{"compound": "ordered Sc0.5Ga0.5N", "space_group": "P3m1", "system": "+2% (0001) biaxial strain", "method": "GGA-PBEsol", "elastic constant C13 [GPa]": 114.9, "elastic constant C33 [GPa]": 139.4, "elastic constant C44 [GPa]": 66.73, "energy relative to the unstrained cell [meV/atom]": 6.488, "mean in-plane stress, positive in tension [GPa]": 4.032, "Poisson's ratio (Hill average)": 0.326}